{"compound": "rutile GeO₂ (P42/mnm) doped with Ti on 4.17% of the Ge sites (1.5×10²¹ cm⁻³)", "system": "neutral dopants in a periodic supercell, undoped r2SCAN lattice parameters, without SOC", "method": "HSE06 on r2SCAN geometries", "remark": "not checked against measurements", "mean energy of the third-lowest Ti d level in the conduction band (above the valence band edge) [eV]": 7.21, "bottom of the third-lowest Ti d level in the conduction band (above the valence band edge) [eV]": 7.10, "top of the third-lowest Ti d level in the conduction band (above the valence band edge) [eV]": 7.40, "filling of the third-lowest Ti d level in the conduction band [%]": 0.0, "share on Ti of the third-lowest Ti d level in the conduction band [%]": 38}